Calculated properties

Compound & Space group & Case & Method & Result \\
\hline
VTe3 & P2_1/m & - & HSE06+D3(BJ) & highest spin moment of any atom 1.418 μ_B \\
Ca6PtO8 & Fm-3m & neutral Li in an interstitial position, 30-atom cell & MS0 & strong-absorption edge at α = 10 × 10⁴ cm⁻¹ 2.078 eV; optical reflectivity at a wavelength of 589 nm 21.44 %; refractive index at 589 nm 2.573; Im(ñ) at 589 nm 0.578; refractive index at 193 nm 1.861; Im(ñ) at 193 nm 1.342 \\